{"compound": "Sr2PtPd3", "space_group": "R-3m", "system": "+0.8% biaxial strain in the (10-10) plane", "method": "hybrid DFT (HSE06)", "volume [Å^3/atom]": 20.5}